rev-vdW-DF2 run on Mo(PF₃)₅* → Mo(PF₃)₄* + PF₃* on the Mo/N-terminated β-Mo₂N(001) surface (remark: this method missed its lab check; the path may rise further; a lower path, on which other bonds change too, may exist; only an estimate, as no saddle converged) finished: activation barrier from the adsorbed reactant = 0.58 eV
HSE06 on r2SCAN geometries run on amorphous indium gallium zinc oxide with an atomic ratio of In:Ga:Zn = 2:1:2, Ga atom (bonded to 4 O; 3.98 Å from the defect) at an O vacancy holding two H (charge +2; as one H on metal and a hydroxyl; the missing O was bonded to 2 In and 1 Zn; nearest metals In at 1.8 Å, Zn at 2.5 Å, Zn at 2.7 Å, In at 2.8 Å and Zn at 3.2 Å) (remark: such values missed their lab check; a learned potential made the glass; the structure isn't a minimum in HSE06; includes a lasting rearrangement of the glass) finished: quadrupole coupling C_Q of ⁷¹Ga = 22.1 MHz
RPBE ΔSCF on r2SCAN+rVV10 geometries run on bare (0001)-oriented ruthenium surface, C atom (in C14H18Ru; bonded to H and 2 C, and to Ru of the surface; C-C 1.44 Å, C-surface Ru 2.26 Å; one of 2 alike) of reacted Ru(EtCp)2 (rearranged), 0.99 nm⁻² coverage (remark: its lab check passed, but had no case like this; other products may be lower) finished: core-level C 1s binding energy (from the Fermi level, calibrated to one measured line) = 284.14 eV
harmonic transition-state theory on optB88-vdW//rev-vdW-DF2 run on the reaction SiH2Cl2* → SiHCl2* + H* on Si-terminated CoSi2(111) precovered with 5.4 Co per nm², 1.12 nm² cell (remark: the same calculation in rev-vdW-DF2 missed its lab check on clean surfaces' barriers; an adsorbed state may be short-lived; it may split as it lands) finished: log10 of the forward rate constant in s⁻¹ (200 °C) = 12.2, log10 of the forward rate constant in s⁻¹ (300 °C) = 12.4, log10 of the forward rate constant in s⁻¹ (400 °C) = 12.5
detailed balance with unit sticking on optB88-vdW//rev-vdW-DF2 run on POF₃ adsorbed on the Pt(111) surface (remark: the same calculation in rev-vdW-DF2 missed its lab check on binding energies) finished: log10 of the desorption rate constant in s⁻¹ (200 °C) = 11.9, log10 of the desorption rate constant in s⁻¹ (300 °C) = 12.4, log10 of the desorption rate constant in s⁻¹ (400 °C) = 12.7
DFT (r2SCAN) run on InAlP₂ (space group P-4m2) with 12.5% of the Al atoms replaced by Sn (1.4×10²¹ cm⁻³), ordered alloy, periodically repeated neutral dopants, lattice constants fixed at the undoped r2SCAN values, no SOC (remark: not checked against measurements; its carriers are neither clearly free nor bound) finished: computed mean energy of the majority-spin Sn s level in the gap (above the valence band edge) = 1.84 eV, computed bottom of the majority-spin Sn s level in the gap (above the valence band edge) = 1.63 eV, computed top of the majority-spin Sn s level in the gap (above the valence band edge) = 1.98 eV, filling of the majority-spin Sn s level in the gap = 92 %, share on Sn of the majority-spin Sn s level in the gap = 29 %
HSE06 on r2SCAN geometries run on amorphous In-Zn-O with In:Zn = 1:1, In atom (bonded to 6 O; 3.66 Å from the defect) at an O vacancy holding one H (charge -1; as H on metal; the missing O was bonded to 1 In and 2 Zn; nearest metals Zn at 1.7 Å, In at 1.9 Å, Zn at 2.0 Å, Zn at 3.1 Å and Zn at 3.4 Å) (remark: such values missed their lab check, which had only other elements; a learned potential made the glass; it may ionize in a larger cell; metals trap two of the electrons, and in HSE06 such forms are almost never as stable as charge +1) finished: quadrupole coupling C_Q of ¹¹⁵In = -230 MHz
ωB97X-D3(BJ) run on gaseous VCl3(NEt2), name: trichloro(diethylamido)vanadium finished: Hirshfeld charge on the V atom = 0.35 e, least positive Hirshfeld charge on one Cl atom = -0.17 e, most positive Hirshfeld charge on one Cl atom = -0.15 e, Hirshfeld charge on the diethylamido ligand = 0.15 e, Hirshfeld spin population on the V atom = 1.07, lowest Hirshfeld spin population on one Cl atom = 0.02
DFT (r2SCAN) run on Cr at the coincidence interface of Ru(0001) with N-terminated TiN(111), one solute atom per 1.01 nm², matched at 16:13 surface cells, rotated by 13.9°, TiN strained by 0.3% and 0.3% (remark: not checked against measurements; an idealized interface, with no sites tried inside the TiN) finished: free-surface segregation energy from a substitutional site in bulk Ru (negative if bound) (solute on the Ru fracture surface) = -0.38 eV
TASK on r2SCAN+rVV10 geometries run on a shorted capacitor of tetragonal (P4mm) PbZr0.5Ti0.5O3 (001) between Ag(001) electrodes, 16 cation planes thick, ending in (Zr,Ti)O2 below and PbO above, ordered alloy, fcc Ag strained to fit the film, single domain, at the bottom electrode (remark: the same calculation in r2SCAN+rVV10 missed its lab check; sensitive to the k-mesh; an interface reacted; includes any change in the interface's bonding) finished: change in the electron barrier on polarization switching (pointing away from the electrode minus toward it) = 1.85 eV
hybrid DFT (HSE06) run on α-gallium nitride, zinc-manganese pair (Zn(Ga)–Mn(Ga)), charge +1, spin 1, about Cs symmetry, nucleus: Ga with 4 N at 1.92 to 2.03 Å, 3.2 Å from the atom with the most spin, mean of 2 alike finished: quadrupole coupling eQVzz/h of ⁶⁹Ga = 25.9 MHz, field-gradient asymmetry η = 0.17, net spin on the atom (in its Voronoi cell) = 0.008 electrons, net s spin on the atom (in its PAW sphere) = 0.003 electrons, net p spin on the atom (in its PAW sphere) = 0.006 electrons
ωB97M-V/SMD//B3LYP-D4 with 12 explicit outer waters run on aqueous [NbO(C2H3O2)(C2H4O2)(OH)2(H2O)], octahedral, singlet, ligand bound by 2 carboxyl O, protonated at carboxyl O; ligand, in any protonation state: acetate finished: total intrinsic atomic orbital charge on the outer waters = 0.05 e
a mean-field microkinetic model on rev-vdW-DF2 (worse than guessing on published processes) run on thermal ALD of NiSi on Ni/Si-terminated NiSi(111) from Ni(dmap)2, then SiHCl3, then H2, doses: 10 Pa for 2 s then 100 Pa for 10 s then 100 Pa for 10 s, with 5 s purges, dmap: 1-dimethylamino-2-propoxide (remark: this model missed its lab check; the precursor already loosens a ligand as it lands; the model has no sink for the precursor's carbon, so any that stays limits growth; saturation is unsure, as dense layers rebuild the surface; self-limited growth, off the film's composition) finished: net Ni growth per cycle (300 °C) = 1.9 atoms/nm², net Ni growth per cycle (400 °C) = 5.9 atoms/nm², net Si growth per cycle (400 °C) = 0.0051 atoms/nm²
DFT (r2SCAN) run on hexagonal indium nitride (InN) in P6₃mc, no. 186, WZ, (0001)[21̄1̄0] shear loading, other σ_ij = 0 finished: true shear stress (at 21% shear strain) = 8.45 GPa, true shear stress (at 24.5% shear strain) = 8.97 GPa, true shear stress (at 28% shear strain) = 9.05 GPa, true shear stress (at 29.8% shear strain) = 8.93 GPa, true shear stress (at 31.5% shear strain) = 8.60 GPa
DFT (r2SCAN) run on amorphous indium gallium zinc oxide with an atomic ratio of In:Ga:Zn = 3:1:1, In atom (bonded to 6 O; 3.50 Å from the defect) at interstitial H (charge +1; as a hydroxyl; nearest metals In at 2.5 Å, Ga at 2.6 Å, Zn at 2.6 Å, In at 2.6 Å and In at 2.7 Å) (remark: not checked against measurements; a learned potential made the glass; without the cell's charged background, about 0.2 eV higher per unit of positive charge; with the core hole its sign may differ) finished: initial-state In 1s binding-energy shift (relative to its element's mean in the defect-free film) = -0.02 eV, initial-state In 1s binding-energy shift (relative to the same atom without the defect) = 0.17 eV
DFT (r2SCAN) run on defect complex V_O + 2 H near the heterointerface of an amorphous HfO₂ film on amorphous SiO₂, z = 0.8 Å into amorphous SiO₂, with z = 0 at interface 1 (remark: one site in one model; a nearby site is lower; a lower state of another sort isn't counted; the passivant doesn't stay bonded at the defect; an unsure charge correction; not checked against measurements) finished: binding energy (positive if bound) relative to 2 free H atoms (Fermi level at the VBM of amorphous HfO2) = 8.43 eV
harmonic transition-state theory on optB88-vdW//rev-vdW-DF2 run on elementary step Rh(acac)(CO)₂* → Rh(CH₃C(O)CHC(CH₂)O)(CO)₂* + H* on CO-precovered Rh(111) (7.6 CO/nm²), 1.57 nm² cell, acac: acetylacetonate (remark: the same calculation in rev-vdW-DF2 missed its lab check on clean surfaces' barriers; the barrier may be far too high, as the path may not begin at the reactant's lowest pose; may be too fast, as any rise to the separated fragments isn't counted) finished: log10 of the forward rate constant in s⁻¹ (200 °C) = 0.7, log10 of the forward rate constant in s⁻¹ (300 °C) = 2.5, log10 of the forward rate constant in s⁻¹ (400 °C) = 3.8, log10 of the reaction probability per collision from the gas (300 °C, if the layer doesn't block it) = 0.0
LAK on r2SCAN geometries run on InGaZnO₄ quenched into the amorphous state at 3 K ps⁻¹, Ga atom (bonded to 4 O; 3.39 Å from the defect) at an O vacancy with one H 3.7 Å away (charge -1; as H on metal; the missing O was bonded to 1 In, 1 Ga and 2 Zn; the metals nearest to the vacant site are Ga at 1.2 Å, Ga at 1.7 Å, Ga at 2.8 Å, Zn at 3.0 Å and In at 3.3 Å) (remark: such values missed their lab check; a learned potential made the glass; it may ionize in a larger cell; metals trap two of the electrons, and in HSE06 such forms are almost never as stable as charge +1) finished: quadrupole coupling C_Q of ⁷¹Ga = -10.8 MHz
TASK on r2SCAN geometries run on Zn₂SnO₄ (P₄₁₂₂) with W at 3.1×10²¹ cm⁻³ on 12.5% of Zn sites, periodically repeated neutral dopants, site with 6 O neighbors and point symmetry 2, r2SCAN lattice constants of the pristine host, no SOC (remark: not checked against measurements; the valence band edge is ill-defined) finished: computed mean energy of the majority-spin impurity band in the gap (above the valence band edge) = 2.38 eV, computed bottom of the majority-spin impurity band in the gap (above the valence band edge) = 2.13 eV, computed top of the majority-spin impurity band in the gap (above the valence band edge) = 2.56 eV, filling of the majority-spin impurity band in the gap = 100 %, share on W of the majority-spin impurity band in the gap = 78 %, share on W's neighbors of the majority-spin impurity band in the gap = 11 %
DFT (r2SCAN) run on 4H-silicon carbide in P6₃mc, no. 186, boron-arsenic pair (B(C)–As(Si)), on the quasi-cubic site of C and the quasi-cubic site of Si, net spin 1 μB at charge +1 and 0 μB at charge 0 (remark: one charge would lose its carrier to a band; such barriers missed their lab check, and real ones can be far lower) finished: classical capture barrier from the configuration-coordinate curves (hole capture at charge 0) = 0.11 eV, Marcus capture barrier (hole capture at charge 0) = 0.10 eV
LAK on r2SCAN geometries run on amorphous indium gallium zinc oxide with an atomic ratio of In:Ga:Zn = 4:1:1, O atom (bonded to 2 In, 1 Ga and 1 Zn; 3.47 Å from the defect) at an O vacancy (charge 0; the missing O was bonded to 2 In, 1 Ga and 1 Zn; nearest metals Zn at 1.7 Å, Ga at 1.7 Å, In at 2.4 Å, In at 2.4 Å and Ga at 3.3 Å) (remark: such values missed their lab check; a learned potential made the glass) finished: quadrupole coupling C_Q of ¹⁷O = -2.59 MHz
RPBE//rev-vdW-DF2 run on the reaction TiCpCl3* + H* → TiCl3* + CpH* on Si/Ti-terminated Ti5Si3(0001) (remark: this method puts whole depositions too far uphill; the program warned about an electronic state) finished: reaction energy (each species adsorbed separately) = 0.08 eV
rev-vdW-DF2 run on SiCl₄ adsorbed on silicon-terminated RhSi(011) with the MnP structure (lattice axes b < a < c) and a precoverage of 7.6 Cl per nm², 1.58 nm² surface supercell finished: Cl-Si bond length within the adsorbate = 2.04 Å
LAK on r2SCAN geometries run on amorphous indium gallium zinc oxide with an atomic ratio of In:Ga:Zn = 2:3:1, O atom (bonded to 1 In, 1 Ga and 1 Zn at 1.83 to 2.09 Å), no defects, quench #3 (remark: such values missed their lab check; a learned potential made the glass) finished: quadrupole coupling C_Q of ¹⁷O = 3.97 MHz